crystal; space group; method; computed largest Eg near the Fermi energy [eV]; computed occupied-unoccupied gap [eV]
ordered Ga₀.₃₇₅Al₀.₆₂₅As₀.₇₅Sb₀.₂₅; #160; HSE06; 0.822; 0.822